Computed values

Calculations on the manganese iridium zinc boride Mn2Ir5ZnB2 (space group No. 127) with r2SCAN yield a magnetic moment per atom of 0.00 μ_B/atom.

Calculations on RbBa(CO3)F (space group No. 187) with r2SCAN yield a Rb 4p electron count per atom (filled states) of 6.0, a normalized first moment of the occupied Rb 4p projected density of states about the VBM of -9.57 eV, a Ba 5p electron count per atom (filled states) of 5.9, a normalized first moment of the occupied Ba 5p projected density of states about the VBM of -10.11 eV, a C 2p electron count per atom (filled states) of 1.4 and a normalized first moment of the occupied C 2p projected density of states about the VBM of -5.39 eV.

Calculations on the zirconium ruthenium boride ZrRu3B (space group No. 221) with r2SCAN yield a plasma frequency of 4.61 eV, an rms band velocity at the Fermi level of 5.12 ×10⁵ m/s and a ρλ of 12.7 ×10⁻¹⁶ Ω m².

Calculations on K6H3ClF2 (space group No. 12) with r2SCAN yield a me* (21° from [10−1]) of 0.49 mₑ and an electron effective mass perpendicular to that direction of 0.64 mₑ.

Calculations on the cesium rubidium americium fluoride Cs2RbAmF6 (space group No. 166) with r2SCAN yield an energy offset ΔE to the next same-spin valence band of 0.00 eV.

Calculations on MgZnSi (space group Pnma) with r2SCAN yield a real part of the relative permittivity at 633 nm of 29 and an imaginary part of the dielectric function at 633 nm of 28.

With r2SCAN, we obtain for the Ba-Pt-Ga compound Ba2Pt9Ga16 (space group No. 71) a plasma frequency of 4.18 eV, an rms band velocity at the Fermi level of 5.82 ×10⁵ m/s, a ρλ of 17.8 ×10⁻¹⁶ Ω m², a ħω_p,min of 2.58 eV, a maximum plasma energy ħω_p of 6.15 eV and a ρ × λ (best axis) of 8.92 ×10⁻¹⁶ Ω m².

Calculations on Zr(SeO3)2 (space group No. 14) with r2SCAN yield a Vzz at the Zr nucleus of 2.24 ×10²¹ V/m², an asymmetry parameter of the electric field gradient at Zr of 0.89, an absolute value of eQV_zz/h at the zirconium nucleus of 9.54 MHz, a maximum zirconium nuclear quadrupole resonance (NQR) frequency of 2.57 MHz, a Vzz at the Se nucleus of -36.0 ×10²¹ V/m² and an asymmetry parameter of the electric field gradient at Se of 0.07.